Calculated properties

PET-MAD-S 1.6 (machine-learned potential) predicts that KLaBaF6 (P3) (remark: doubtful; without LO-TO splitting) has an ω_max(Γ) of 399 1/cm.

HSEsol predicts that TaSi2C3 (P3m1) (uniaxial strain ∥ [0001]: +1%) (remark: without LO-TO splitting) has an ω_max(Γ) of 811 1/cm.

DFT (PBEsol) predicts that Sr3Ti2ZrO9 (P-3m1) (-1.2% (0001) biaxial strain) (remark: without LO-TO splitting) has an ω_max(Γ) of 865 1/cm.

MACE-MPA-0+D3(BJ) (machine-learned potential) gives AcScTeO6 (P312) (+2% uniaxial strain along [0001]) (remark: without LO-TO splitting) an ω_max(Γ) of 675 1/cm.

MACE-MPA-0 (machine-learned potential) predicts that Ba2As (I4/mmm) (ε_biax = +3% in the (100) plane, all other strains zero) (remark: without LO-TO splitting) has an ω_max(Γ) of 98 1/cm.

r2SCAN meta-GGA gives AuIn2 (I4/mcm) (remark: without LO-TO splitting) an ω_max(Γ) of 145 1/cm.

r2SCAN meta-GGA predicts that ordered Al0.75In0.25As (P-43m) (pressurized to 1.5 GPa) (remark: without LO-TO splitting) has an ω_max(Γ) of 376 1/cm.

HSE06 hybrid DFT predicts that YLiGa (P63/mmc) (pressurized to 4 GPa) (remark: without LO-TO splitting) has an ω_max(Γ) of 442 1/cm.